We ran MACE-MPA-0 (machine-learned potential) on Ta3Mo2CrN6 (P3m1) and found that its ΔE_f is -0.68 eV per atom.